Calculated properties

Task: estimate the r2SCAN meta-GGA result for Ti6SnBi2 [P-62m].
Answer: Drude plasma frequency 1.35 eV, vF,rms 2.03 ×10⁵ m/s, λ × ρ0 56.1 ×10⁻¹⁶ Ω m², minimum plasma frequency 1.28 eV, maximum plasma frequency 1.49 eV and electrical resistivity times electron mean free path (ρ·λ) for transport along the best axis 44.1 ×10⁻¹⁶ Ω m²

Task: estimate the r2SCAN meta-GGA result for Hf3CuZn2 [P4/mmm].
Answer: Drude plasma frequency 3.09 eV, vF,rms 2.81 ×10⁵ m/s, λ × ρ0 16.5 ×10⁻¹⁶ Ω m², minimum plasma frequency 2.96 eV, maximum plasma frequency 3.16 eV and electrical resistivity times electron mean free path (ρ·λ) for transport along the best axis 16.4 ×10⁻¹⁶ Ω m²

Q: What does r2SCAN meta-GGA give for Zr3PdO [Cmcm]?
A: The Drude plasma frequency is 2.99 eV, the vF,rms is 3.40 ×10⁵ m/s, the λ × ρ0 is 19.9 ×10⁻¹⁶ Ω m², the minimum plasma frequency is 2.44 eV, the maximum plasma frequency is 3.50 eV and the electrical resistivity times electron mean free path (ρ·λ) for transport along the best axis is 15.7 ×10⁻¹⁶ Ω m².

Q: What does r2SCAN meta-GGA give for AlTi6Ge [P-6m2]?
A: The Drude plasma frequency is 2.44 eV, the vF,rms is 2.45 ×10⁵ m/s, the λ × ρ0 is 22.2 ×10⁻¹⁶ Ω m², the minimum plasma frequency is 2.13 eV, the maximum plasma frequency is 2.97 eV and the electrical resistivity times electron mean free path (ρ·λ) for transport along the best axis is 15.1 ×10⁻¹⁶ Ω m².

Q: What does r2SCAN meta-GGA give for Ga4Zn3MgCa2 [P-4m2]?
A: The Drude plasma frequency is 5.76 eV, the vF,rms is 7.97 ×10⁵ m/s, the λ × ρ0 is 12.3 ×10⁻¹⁶ Ω m², the minimum plasma frequency is 4.87 eV, the maximum plasma frequency is 6.16 eV and the electrical resistivity times electron mean free path (ρ·λ) for transport along the best axis is 11.0 ×10⁻¹⁶ Ω m².

Q: What does r2SCAN meta-GGA give for Ta4Cu2N [Fd-3m]?
A: The Drude plasma frequency is 2.57 eV, the vF,rms is 2.71 ×10⁵ m/s and the λ × ρ0 is 20.9 ×10⁻¹⁶ Ω m².

Q: What does r2SCAN meta-GGA give for Zr3Hf2N4 [P-3m1]?
A: The Drude plasma frequency is 3.88 eV, the vF,rms is 4.02 ×10⁵ m/s, the λ × ρ0 is 15.0 ×10⁻¹⁶ Ω m², the minimum plasma frequency is 3.56 eV, the maximum plasma frequency is 4.04 eV and the electrical resistivity times electron mean free path (ρ·λ) for transport along the best axis is 14.4 ×10⁻¹⁶ Ω m².

Q: What does r2SCAN meta-GGA give for Zn4Au3MgBa2 [P-4m2]?
A: The Drude plasma frequency is 4.63 eV, the vF,rms is 6.50 ×10⁵ m/s, the λ × ρ0 is 15.8 ×10⁻¹⁶ Ω m², the minimum plasma frequency is 3.35 eV, the maximum plasma frequency is 5.16 eV and the electrical resistivity times electron mean free path (ρ·λ) for transport along the best axis is 13.0 ×10⁻¹⁶ Ω m².

Q: What does r2SCAN meta-GGA give for Ti10CSb6 [P-31m]?
A: The Drude plasma frequency is 2.09 eV, the vF,rms is 2.32 ×10⁵ m/s, the λ × ρ0 is 28.3 ×10⁻¹⁶ Ω m², the minimum plasma frequency is 1.83 eV, the maximum plasma frequency is 2.55 eV and the electrical resistivity times electron mean free path (ρ·λ) for transport along the best axis is 19.5 ×10⁻¹⁶ Ω m².

Q: What does r2SCAN meta-GGA give for TiTa5Fe6 [Immm]?
A: The Drude plasma frequency is 4.50 eV, the vF,rms is 4.25 ×10⁵ m/s, the λ × ρ0 is 10.9 ×10⁻¹⁶ Ω m², the minimum plasma frequency is 4.38 eV, the maximum plasma frequency is 4.66 eV and the electrical resistivity times electron mean free path (ρ·λ) for transport along the best axis is 10.1 ×10⁻¹⁶ Ω m².

Task: estimate the r2SCAN meta-GGA result for MgCu5 [Cmmm].
Answer: Drude plasma frequency 8.25 eV, vF,rms 10.5 ×10⁵ m/s, λ × ρ0 7.76 ×10⁻¹⁶ Ω m², minimum plasma frequency 8.05 eV, maximum plasma frequency 8.43 eV and electrical resistivity times electron mean free path (ρ·λ) for transport along the best axis 7.52 ×10⁻¹⁶ Ω m²

Q: What does r2SCAN meta-GGA give for Ag3BaAs2 [C2/m]?
A: The Drude plasma frequency is 2.20 eV, the vF,rms is 4.36 ×10⁵ m/s, the λ × ρ0 is 49.1 ×10⁻¹⁶ Ω m², the minimum plasma frequency is 1.18 eV, the maximum plasma frequency is 2.76 eV and the electrical resistivity times electron mean free path (ρ·λ) for transport along the best axis is 34.0 ×10⁻¹⁶ Ω m².

Q: What does r2SCAN meta-GGA give for GaIn2Pd4Sr [R-3m]?
A: The Drude plasma frequency is 5.68 eV, the vF,rms is 7.61 ×10⁵ m/s, the λ × ρ0 is 12.4 ×10⁻¹⁶ Ω m², the minimum plasma frequency is 4.13 eV, the maximum plasma frequency is 6.31 eV and the electrical resistivity times electron mean free path (ρ·λ) for transport along the best axis is 10.1 ×10⁻¹⁶ Ω m².

Q: What does r2SCAN meta-GGA give for Y3Ru2Si4 [C2/m]?
A: The Drude plasma frequency is 2.93 eV, the vF,rms is 3.76 ×10⁵ m/s, the λ × ρ0 is 22.9 ×10⁻¹⁶ Ω m², the minimum plasma frequency is 2.21 eV, the maximum plasma frequency is 3.36 eV and the electrical resistivity times electron mean free path (ρ·λ) for transport along the best axis is 18.6 ×10⁻¹⁶ Ω m².

Task: estimate the r²SCAN+rVV10 result for Bi6AgS9 [C2/m].
Answer: Drude plasma frequency 2.34 eV, vF,rms 6.65 ×10⁵ m/s, λ × ρ0 65.7 ×10⁻¹⁶ Ω m², minimum plasma frequency 0.29 eV, maximum plasma frequency 3.75 eV and electrical resistivity times electron mean free path (ρ·λ) for transport along the best axis 26.9 ×10⁻¹⁶ Ω m²

Task: estimate the r2SCAN meta-GGA result for Co12Er2P7 [P-6].
Answer: Drude plasma frequency 1.39 eV, vF,rms 1.47 ×10⁵ m/s, λ × ρ0 39.9 ×10⁻¹⁶ Ω m², minimum plasma frequency 1.09 eV, maximum plasma frequency 1.85 eV and electrical resistivity times electron mean free path (ρ·λ) for transport along the best axis 21.6 ×10⁻¹⁶ Ω m²